Calculated properties

bare (0001) surface of α-Al2O3, S atom (bonded to H and C, and to Al of the surface) of intact adsorbed MeSH, coverage 0.73 per nm²; HSE06 ΔSCF on r2SCAN+rVV10 geometries (remark: its lab check passed, but had no case like this); core-level S 2p3/2 binding energy (from the vacuum level of the adsorbate-free surface, calibrated to one measured line) 170.20 eV
β-Si3N4(0001) surface with 6.0 NH2 and 6.0 NH groups per nm², C atom (in C4H13N2Si; bonded to 3 H and N; one of 4 alike) of the adsorbed product of the step N-H* + SiH(NMe2)3 → N-SiH(NMe2)2* + HNMe2, coverage 0.67 per nm²; r2SCAN+rVV10 (remark: the product may have lower forms); shortest bond length C-H 1.09 Å; longest bond length C-H 1.10 Å; bond length C-N 1.45 Å; height above the adsorbate-free surface's top heavy atom 4.1 Å
xenon–thallium neutral-atom pair in isolation, lowest electronic state found, classical scattering by the repulsive part of the potential, by centre-of-mass energy; scalar-relativistic MP2 (remark: not checked against measurements; less sure, as one determinant describes the pair poorly); momentum-transfer cross section (at 1000 eV) 2.37 Å²; momentum-transfer cross section (at 3000 eV) 1.32 Å²
ZnInGaO4 [R3m], P on In's site; HSE06 + a hydrogenic model with r2SCAN's band mass (remark: the host's gap may be too narrow); transition level above valence band (+2/+1) 2.93 eV; transition level below conduction band (+2/+1) 0.11 eV; transition level above valence band (+1/0) 3.01 eV; transition level below conduction band (+1/0) 0.03 eV
reactant complex (RC) for the abstraction WOF4(g) + CH3(g) → WOF3(g) + CH3F(g), doublet; r2SCAN-D4//ωB97X-D3(BJ) (remark: not checked against measurements; strong spin-orbit coupling is left out); enthalpy at 298 K relative to the separated reactants -27.5 kJ/mol
substitutional Ti at a site 4.4 Å below the W(110) surface; rev-vdW-DF2 (remark: this method missed its lab check on pure metals); substitution energy (Ti taken from solid Ti, W returned to solid W) -0.87 eV
monoclinic HfO2 [P21/c], In on Hf's site, charge +1, spin 1, about C1 symmetry, nucleus: Hf with 7 O at 2.07 to 2.19 Å, 3.7 Å from the atom with the most spin; HSE (remark: a lower, rearranged state exists; the isotropic part lacks core polarization); isotropic ¹⁷⁷Hf hyperfine coupling a -11.3 MHz; axial ¹⁷⁷Hf hyperfine coupling b (A∥ = a + 2b) 0.37 MHz
one Sb atom on free-standing monolayer 1H-MoSe2 with one Se vacancy in the upper face, where it lands from below; r2SCAN+rVV10; Bader charge of Sb 0.35 e; Hirshfeld moment of Sb 1.63 μB; net spin moment 1 μB; shortest Sb-Se distance 2.59 Å
gas-phase reaction SiBr(CH3)3 → Si(CH2)(CH3)2 + HBr; ωB97M-V//PBE0-D3(BJ) (remark: not checked against measurements); reaction enthalpy at 298 K 322.8 kJ/mol
the aqueous cleavage of the Ge-O bond of GeCl3-OGeH3 (a cluster model of GeO2) by water, 3 further explicit waters, in pure water, associative path; LC-ωPBE-D3(BJ)/SMD//B3LYP-D4 (remark: this method missed its lab check; in ωB97M-V/SMD it lies below a neighboring minimum, so is no barrier from that side); Gibbs energy of the third transition state relative to the separated reactants (H transfer, 25 °C) 26.7 kJ/mol
a-InGaO (In:Ga = 1:5), Ga atom (bonded to 5 O at 1.88 to 1.98 Å), defect-free, quenched sample 1; LAK on r2SCAN geometries (remark: such values missed their lab check; a learned potential made the glass); quadrupole coupling C_Q of ⁷¹Ga -16.4 MHz
gas-phase ligand exchange between MoO2F2 and AlH3 to form MoH(O)2F and AlH2F; r2SCAN-D4//ωB97X-D3(BJ) (remark: not checked against measurements); transition-state enthalpy at 298 K (relative to the separated reactants, singlet path, step 2 of 2) -93.1 kJ/mol
4H-SiC(0001):H surface, reaction NH2(g) + H* → NH3(g) (abstraction by a radical) at a surface Si atom, 0.98 nm² cell; HSE06-D3(BJ)//r2SCAN+rVV10 (remark: r2SCAN+rVV10 missed its lab check on barriers); activation barrier (from the adsorbed state) 0.03 eV; transition-state energy (relative to the separated reactants) -0.10 eV; reverse barrier (from the adsorbed products) 0.96 eV; overall barrier (largest rise from any state to a later one, desorption included) 0.15 eV
interstitial F in a non-crystalline In-Ga-Zn mixed oxide (In:Ga:Zn = 2:2:1 by moles of metal), at a site where it rests at charge -1 as a fluoride ion, with F bonded to In at 2.13 Å, In at 2.14 Å, Fermi level at the conduction band minimum, against ½F2; r²SCAN (remark: a learned potential made the glass; not checked against measurements; one site in one model); formation energy (charge -1) -3.26 eV
α-cristobalite SiO2(101) with 4.9 single silanols per nm², I atom (in H2ISi; bonded to Si; accepting an H bond from O) of the adsorbed product of the step O-H* + SiH2I2 → O-SiH2I* + HI, coverage 0.61 per nm²; r2SCAN on r2SCAN+rVV10 geometries (remark: the product may have lower forms); Bader charge of I (ground state) -0.60 e; Bader charge of I (with the core hole, counting its charge) 0.13 e; adsorbate's gain of Bader electrons with the core hole (which overstates the charge transfer) 0.12
clean Pt(111) surface, reaction Ru(PhEt)(Et-chd) → C16H21Ru* + H* (by C-H scission; Ru(PhEt)(Et-chd) = (1-ethyl-1,4-cyclohexadiene)(ethylbenzene)ruthenium), 1.07 nm² cell; r2SCAN+rVV10 (remark: crowded by its periodic images; its electronic state is in doubt); C-H distance at the transition state (a bond that the reaction breaks) 1.57 Å; lower bound on the transition state's imaginary frequency 799 cm-1
the gas-phase reaction Cu(OiPr) → Cu + OiPr; ωB97M(2)//PBE0-D3(BJ) (remark: not checked against measurements); bond dissociation enthalpy at 298 K 270.1 kJ/mol
corundum-type gallia, Cu substituting for Ga; HSE (remark: this method missed its lab check on levels); zero phonon line (electron capture at charge 0) 2.48 eV; relaxation energy (electron capture at charge 0) 1.02 eV; mean phonon energy (electron capture at charge 0) 69 meV; lower bound on the Huang Rhys factor (electron capture at charge 0) 14.8; classical barrier to nonradiative capture (electron capture at charge 0) 0.52 eV; emission peak if radiative (electron capture at charge 0) 1.46 eV
the reaction Ir(cod)(Cp)* + O* → Ir(cod)* + cyclo[CH(O)CHCHCHCH]* on Ir(111), cod: 1,5-cyclooctadiene; harmonic transition-state theory on RPBE//rev-vdW-DF2 (remark: the path may rise further; only an estimate, as no saddle converged); log10 of the forward rate constant in s⁻¹ (200 °C, per site at unit coverages) -8.1; log10 of the forward rate constant in s⁻¹ (300 °C, per site at unit coverages) -4.4; log10 of the forward rate constant in s⁻¹ (400 °C, per site at unit coverages) -1.7; log10 of the backward rate constant in s⁻¹ (300 °C, per site at unit coverages) -19.1
alpha-moly disilicide [I4/mmm]; optB88-vdW//rev-vdW-DF2 in VASP; formation energy -0.34 eV/atom [observed: formation enthalpy -131.8 kJ/mol (tetragonal, 298 K)]
hydroxylated wz-ZnO(0001) with a bridging OH density of 5.6 nm⁻², after 0.9 nm⁻² of the OH were replaced by Cl, reaction OH(surface) + 1/2 Cl2(g) → Cl(surface) + 1/2 O2(g) + 1/2 H2(g), 1.08 nm² cell; r2SCAN+rVV10 (remark: not checked against measurements; a rebuilt layer, which a real surface needn't reach; the polar slab has an unscreened field); mean reaction energy (from zero up to this coverage) 0.33 eV
gas-phase dissociative electron attachment e⁻ + InMePh → InPh + CH3⁻; B2GP-PLYP-D3(BJ)//ωB97X-D3(BJ) (remark: not checked against measurements); thermochemical threshold energy at 0 K 0.99 eV
SiHCl adsorbed on C54-TiSi2(111) with Si termination; rev-vdW-DF2 (remark: this method missed its lab check; some starts fell apart, so it may be short-lived); formation energy (against SiH4(g), HCl(g) and H2(g)) -1.33 eV
a-GaZnO (Ga:Zn = 1:2), O atom (bonded to 1 Ga and 3 Zn at 1.86 to 2.10 Å), defect-free, quenched sample 1; r2SCAN with semicore states (remark: such values missed their lab check; a learned potential made the glass); quadrupole coupling C_Q of ¹⁷O -1.77 MHz
gas-phase dissociative ionization e⁻ + CuCp(NCMe) → Cu(NCMe) + Cp⁺ + 2 e⁻, NCMe: acetonitrile; PBE0-D3(BJ)//ωB97X-D3(BJ) (remark: not checked against measurements); thermochemical threshold energy at 0 K 11.57 eV
tetragonal (P4mm) PbTiO3(001) sandwiched between RuO2-terminated SrRuO3(001) electrodes under short-circuit conditions, 17 cation planes thick, ending in PbO, cubic perovskite SrRuO3 strained to fit the film, abrupt single-domain model, with Sr in place of all the outermost cations at its top interface, polarized toward the top interface; PBEsol on r2SCAN+rVV10 geometries (remark: not checked against measurements; carriers spilled into the film in r2SCAN+rVV10, so barriers and fields reflect a pinned band edge, not the interface; a band edge is near the Fermi level in r2SCAN+rVV10, so carriers may spill into the film in the reference capacitor); shift of the top interface's electron barrier from the stoichiometric interface's -0.18 eV
clean GaN(000-1)-2×2 with Ga adatoms, reaction NH3(g) → NH2* + H* (dissociative adsorption; NH2 goes to the Ga adatom and H to the N rest atom) at an adatom and the nearest rest atom (bare Ga and bare N), 1.05 nm² cell; r2SCAN+rVV10; Bader charge of the reacting Ga atom at the transition state 1.57 e; Bader charge of the reacting H atom at the transition state 0.50 e
Al(CH3)BrCl adsorbed on Al-terminated γ-TiAl(110); optB88-vdW//rev-vdW-DF2 (remark: the same calculation in rev-vdW-DF2 missed its lab check on binding energies); harmonic free energy of adsorption at 10 Pa (200 °C) -0.42 eV; harmonic free energy of adsorption at 10 Pa (300 °C) -0.15 eV; harmonic free energy of adsorption at 10 Pa (400 °C) 0.12 eV
elemental silicon (Si), Fe interstitial, in its lowest form at each charge; HSE; transition level above valence band (+1/0) 0.74 eV; pressure coefficient of the transition level's height above the valence band (+1/0) -28 meV/GPa; pressure coefficient of the transition level's depth below the conduction band (+1/0) 10 meV/GPa [observed: Si (Fd-3m): defect level above the valence band 0.4 eV (single crystal, for Fe, interstitial, donor)]
Al,Ti-codoped t-HfO2 (P42/nmc) with 6.25% Al and 3.12% Ti on the cation sublattice and 1.56% of O sites vacant for charge compensation, stress-free, one quasi-random Hf29Al2TiO63 cell; r2SCAN+rVV10 (remark: this method missed its lab check; the tetragonal cell is distorted, and is tetragonal only on average); energy relative to the polar Pca21 phase -2.0 meV per formula unit
Al atom inserted into amorphous Ta50Si20N30, relaxed from the largest voids, mean over sites; r²SCAN (remark: a learned potential made the glass); Bader charge of Al (at the easiest hop's saddle) 1.62 e; Bader volume of Al (at the easiest hop's saddle) 7.3 Å³; magnetic moment of Al (at the easiest hop's saddle) 0.0 μB; distance from Al to its nearest atom (at the easiest hop's saddle) 2.04 Å
clean Mo(110) surface, surface Mo atom (bonded to H and 10 Mo; level with the adsorbate-free surface's top heavy atom; one of 2 alike) beside the adsorbed product of the step C5H5* → C5H4* + H* (earlier: Cp is adsorbed alone), coverage 0.89 per nm²; r2SCAN on r2SCAN+rVV10 geometries (remark: the product may have lower forms); Bader charge of Mo (ground state) 0.10 e; Bader charge of Mo (with the core hole, counting its charge) -0.34 e; range of the initial-state Mo 3d5/2 shifts over the like atoms (highest less lowest) 0.06 eV